First-principles data

We ran r²SCAN+rVV10 on IF₅ on α-cristobalite SiO₂(101) with 4.9 single silanols per nm² (molecularly adsorbed at 0.61 per nm²) and found that its shortest hydrogen bond (O-H···F, from the surface's H to the acceptor) is 1.82 Å and its largest change in I-F bond length on adsorption is 0.055 Å.
We ran r²SCAN+rVV10 on tBuCOOH adsorbed on β-Si3N4(0001) with 6.0 F and 6.0 NH per nm² (coverage 0.67 per nm², intact) and found that its shortest hydrogen bond (O-H···F, from the adsorbate's H to the acceptor) is 1.84 Å, its largest change in C-O bond length on adsorption is -0.019 Å and its largest change in C-C bond length on adsorption is 0.012 Å.